With r2SCAN meta-GGA, we obtain for indium substituting for hafnium in monoclinic HfO2 [P21/c, No. 14] (net spin moment: 1 μB for charge 0, 0 μB for charge -1) (remark: the same atoms are lower as another defect; depends on the cell's size; from an extrapolated curve; such values missed their lab check) a relaxation energy in charge state 0, from the equilibrium geometry of charge state -1 of 0.31 eV and a Huang–Rhys factor for lattice relaxation after the charge-state change -1 → 0, evaluated in charge state 0 of 4.6.
Calculations on iridium substituting for zirconium in monoclinic ZrO2 [P21/c, No. 14] (minimum-energy configuration at every charge state) with DD-r²SCAN (remark: the spin is unsure; not checked against measurements) yield a ΔV_rel (q = +1, E_F = E_V) of -1.2 Å^3 and a relaxation volume (charge state +1, electron reservoir at the CBM) of -0.9 Å^3.